At the rev-vdW-DF2 level, MnNi5Al in P4/mmm (remark: not the ground state) shows a net magnetization of 0.00 μ_B/atom.
According to r²SCAN, PbFe2Cl6 in P-31m has a net magnetization of 0.89 μ_B/atom.